Simulation summary

DFT (LDA) run on perovskite-type GdRh3B finished: near-Fermi-level density of states (DOS, window half-width ≈ 0.2 eV) = 0.676 states/eV per atom, electron spin polarization in an energy window around E_F = -0.52 %, maximum local spin moment = 7.083 μB
DFT (PBE) run on GeS, sheet, -0.5% biaxial strain in its plane finished: calculated band gap E_g = 1.64 eV